First-principles data

Task: estimate the DFT-r2SCAN result for Ba₃C₃N₃Rh (P6₃/m, #176).
Answer: m_h (∥ ab) 3.1 m_0 and hole effective mass along the c axis 0.87 m_0

Task: estimate the r2SCAN+rVV10 result for C₈H₈Ag₂N₄O₅S (P-1, #2).
Answer: hole effective mass at 8° from the a axis 8.8 m_0, effective mass of holes at an angle of 16° to [1−11] 23 m_0 and effective mass of holes at an angle of 21° to [1−1−1] 35 m_0

Task: estimate the r2SCAN+rVV10 result for CuPCl (R-3m).
Answer: m_h (∥ ab) 3.7 m_0 and hole effective mass along the c axis 0.61 m_0

Q: What does DFT-r2SCAN give for Li3Pr2(BO3)3 (P21/c)?
A: The valence-band hole effective mass at an angle of 3° to the reciprocal axis c* is 1.5 m_0, the b-axis hole effective mass is 1.7 m_0 and the hole effective mass at 3° from the a axis is 28 m_0.

Task: estimate the r2SCAN+rVV10 result for C₂₀H₃₄N₄O₄S₂ (P-1, #2).
Answer: effective mass of holes in the [1−10] direction 5.9 m_0 and effective mass of holes at an angle of 3° to [110] 16 m_0

Q: What does DFT-r2SCAN give for AsBrO₄Th (C2/m, #12)?
A: The hole effective mass along the c axis is 0.37 m_0.

Q: What does r2SCAN+rVV10 give for C₂H₅IN₆PbS (P2₁/c, #14)?
A: The b-axis hole effective mass is 2.4 m_0, the valence-band hole effective mass at an angle of 2° to the reciprocal axis c* is 3.0 m_0 and the hole effective mass at 2° from the a axis is 9.9 m_0.

Task: estimate the r2SCAN+U result for Ni2P2O7 (C2/m).
Answer: valence-band hole effective mass at an angle of 13° to the reciprocal axis c* 3.5 m_0, b-axis hole effective mass 5.3 m_0 and hole effective mass at 13° from the a axis 8.2 m_0

Task: estimate the DFT-r2SCAN result for Cs₃Ga₈In (I-4m2, #119).
Answer: m_h (∥ ab) 0.16 m_0 and hole effective mass along the c axis 1.0 m_0

Q: What does DFT-r2SCAN give for Cs₄H₁₀Mg₃ (Cmce, #64)?
A: The b-axis hole effective mass is 1.6 m_0, the hole effective mass along the c axis is 1.9 m_0 and the m_h* along a is 4.2 m_0.

Q: What does r2SCAN+U give for Li2Ni3F8 (C2/m)?
A: The hole effective mass at 2° from the c axis is 3.2 m_0, the b-axis hole effective mass is 3.7 m_0 and the m_h at 2° to the (100) plane normal is 24 m_0.

Q: What does r2SCAN+rVV10 give for C₁₃H₁₈N₂O₇ (P1, #1)?
A: The effective mass of holes at an angle of 18° to [10−1] is 6.7 m_0 and the effective mass of holes at an angle of 8° to [101] is 12 m_0.

Q: What does r2SCAN+rVV10 give for K₃Nb₂S₁₁ (C2/c, #15)?
A: The hole effective mass along the c axis is 14 m_0 and the b-axis hole effective mass is 29 m_0.

Task: estimate the r2SCAN+rVV10 result for Cl₆Cs₂KY (P2₁/c, #14).
Answer: valence-band hole effective mass at an angle of 4° to the reciprocal axis c* 9.0 m_0, b-axis hole effective mass 14 m_0 and hole effective mass at 4° from the a axis 15 m_0

Q: What does r2SCAN+rVV10 give for Rb2NpI2Cl4 (C2/m)?
A: The valence-band hole effective mass at an angle of 21° to the reciprocal axis c* is 1.5 m_0 and the b-axis hole effective mass is 5.7 m_0.

Q: What does DFT-r2SCAN give for F₆Na₂SbTl (R3, #146)?
A: The m_h (∥ ab) is 7.7 m_0 and the hole effective mass along the c axis is 22 m_0.

Q: What does r2SCAN+rVV10 give for C₂H₂F₃NO (P2₁2₁2₁, #19)?
A: The m_h* along a is 5.7 m_0.

Task: estimate the DFT-r2SCAN result for BeNa₆O₄ (P6₃mc, #186).
Answer: m_h (∥ ab) 22 m_0 and hole effective mass along the c axis 14 m_0

Task: estimate the DFT-r2SCAN result for BaN₂SrZn (I4mm, #107).
Answer: m_h (∥ ab) 0.70 m_0 and hole effective mass along the c axis 5.2 m_0

Q: What does r2SCAN+U give for Cu2NiO4 (I41/a)?
A: The m_h (∥ ab) is 5.1 m_0 and the hole effective mass along the c axis is 31 m_0.

Task: estimate the DFT-r2SCAN result for K2NaBO3 (C2).
Answer: m_h* along a 12 m_0 and b-axis hole effective mass 21 m_0

Task: estimate the r2SCAN+U result for CaFeSn2O6 (P42/nmc).
Answer: m_h (∥ ab) 17 m_0 and hole effective mass along the c axis 17 m_0

Q: What does DFT-r2SCAN give for LiLuOSe (P4/nmm, #129)?
A: The m_h (∥ ab) is 0.50 m_0 and the hole effective mass along the c axis is 2.3 m_0.

Q: What does r2SCAN+rVV10 give for C₁₂H₂₀Cl₂N₂OPt (P-1, #2)?
A: The m_h at 11° to the (100) plane normal is 27 m_0 and the effective mass of holes at an angle of 22° to [01−1] is 34 m_0.

Task: estimate the r2SCAN+rVV10 result for C₁₆H₁₁OCl (P1, #1).
Answer: hole effective mass at 15° from the a axis 2.1 m_0, effective mass of holes at an angle of 17° to [110] 5.3 m_0 and valence-band hole effective mass at an angle of 19° to the reciprocal axis c* 7.6 m_0

Q: What does r2SCAN+U give for F₆MnSr (P-31c, #163)?
A: The m_h (∥ ab) is 13 m_0 and the hole effective mass along the c axis is 19 m_0.

Task: estimate the r2SCAN+rVV10 result for Cs₂Cu₂PaSe₄ (C2/m, #12).
Answer: b-axis hole effective mass 31 m_0

Task: estimate the DFT-r2SCAN result for Cr₂K₂PuS₆ (C2/m, #12).
Answer: hole effective mass at 6° from the a axis 2.5 m_0 and valence-band hole effective mass at an angle of 6° to the reciprocal axis c* 22 m_0

Q: What does r2SCAN+rVV10 give for C10H13ClN3O3P (P-1)?
A: The hole effective mass at 4° from the a axis is 4.2 m_0 and the valence-band hole effective mass at an angle of 5° to the reciprocal axis c* is 43 m_0.

Task: estimate the DFT-r2SCAN result for Cu3O2(BO3) (P21/c).
Answer: m_h at 9° to the (100) plane normal 2.0 m_0, b-axis hole effective mass 2.7 m_0 and hole effective mass at 9° from the c axis 5.3 m_0

Q: What does r2SCAN+U give for CoF₄Fe (P2₁/c, #14)?
A: The effective mass of holes in the [101] direction is 36 m_0.

Q: What does r2SCAN+rVV10 give for Tl3Ho2BiTe6 (C2/m)?
A: The hole effective mass at 5° from the c axis is 0.21 m_0, the m_h at 5° to the (100) plane normal is 0.33 m_0 and the b-axis hole effective mass is 0.38 m_0.